Simulation summary

Tl(NH3)2Cl (space group C2/c) was studied in r²SCAN+rVV10, where its electron effective mass along b equals 1.4 mₑ, its effective mass of electrons in the [10−1] direction equals 1.6 mₑ and its electron effective mass at 26° from [101] equals 2.2 mₑ. Within HSE06, LaRh2GaSi (space group P4/nmm, No. 129) is found to have a calculated band-gap energy of 0.00 eV. Ca2Ni4RuGe3 (space group P-4m2, No. 115) was studied in r2SCAN, where its number of electrons in occupied 3d states per Ni atom equals 8.9, its nickel 3d band centre (filled states only, Fermi level at zero) equals -2.22 eV, its number of electrons in occupied 4d states per Ru atom equals 7.5, its ruthenium 4d band centre (filled states only, Fermi level at zero) equals -2.64 eV, its number of electrons in occupied 4s states per Ge atom equals 1.6 and its germanium 4s band centre (filled states only, Fermi level at zero) equals -9.23 eV. RhSe (space group Cmcm, No. 63) was studied in r²SCAN+rVV10, where its ε_1 at 633 nm equals 4.3 and its imaginary permittivity ε″ at 633 nm equals 10.